Computed values

According to r2SCAN+rVV10, the band of the Si-O stretch of OH bonded to Si (mixed with the bend of OH bonded to Si; the highest in wavenumber of 3 such; one mode per cell) at the reacting site after the step O-H* + HfCl4 → O-HfCl3* + HCl on amorphous SiO2 with 4.1 OH per nm² (1.5 nm² cell) (remark: such values missed their lab check in r2SCAN+rVV10; one small patch, and a learned potential made the glass; the product may have lower forms) has a harm. freq. of 1064 1/cm and a harmonic frequency with H replaced by D of 1020 1/cm.